- AgBa4 [Pm-3m, No. 221]: HSE electronic DOS in a window of about ±0.2 eV centered on the Fermi energy 0.782 states/eV per atom, modulus of rigidity (Hill average) 6.97 GPa, Young's modulus E in the Hill approximation 17.45 GPa, single-crystal elastic constant C11 22.33 GPa, single-crystal elastic constant C12 6.47 GPa, single-crystal elastic constant C44 6.39 GPa
- Tl2SBr3Cl3 [Fmm2]: PET-OMAD-S (machine-learned potential) maximum zone-centre phonon frequency ω_max of the modelled cell 325.9 1/cm
- AlMnTe [F-43m, No. 216]: LDA (remark: not the ground state) magnetic moment 1.20 Bohr magnetons per atom
- RuAl7 [Cmmm]: PET-OMAD-S (machine-learned potential) mean atomic volume 14.9 A^3/atom
- Kr [Pm-3n, No. 223]: rVV10 mean atomic volume 44.8 A^3/atom
- Nb2WC3 [Cm, No. 8]: GGA-PBEsol electronic DOS in a window of about ±0.2 eV centered on the Fermi energy 0.632 states/eV per atom, modulus of rigidity (Hill average) 165.2 GPa, Young's modulus E in the Hill approximation 423.1 GPa, intraband plasma frequency ωp (isotropic average) 4.465 eV, product of resistivity and electron mean free path, averaged over directions 9.703 10⁻¹⁶ Ω m², Poisson's ratio (Voigt–Reuss–Hill average) 0.280
- Mo2ZrHf [Fm-3m, No. 225]: GGA-PBEsol mean carrier speed at the Fermi energy 4.456 10⁵ m/s, modulus of rigidity (Hill average) 28.65 GPa, Young's modulus E in the Hill approximation 81.29 GPa, single-crystal elastic constant C11 226.2 GPa, single-crystal elastic constant C12 137.2 GPa, single-crystal elastic constant C44 21.18 GPa
- BaSrGa2Sn2 [P4mm], on the lattice of BaSrGa2Al2: r²SCAN average nearest-neighbour interatomic distance 3.011 Å, mean distance between the tin site and the 4 closest atoms 2.897 Å